## elemental sulfur (S) (C2/m, monoclinic)
PBE+rVV10L results
remark: doubtful: the k-mesh, or the interpolation on it, may be too coarse
DOS within ~0.2 eV of EF: 0.163 states/eV per atom
average vF: 5.738 10⁵ m/s